DFT results

Crystal, Symmetry, Functional, Calculated bandgap energy [eV]
rhombohedral ordered PbHgS0.5Se1.5, R3m, hybrid DFT (HSE06), 0.77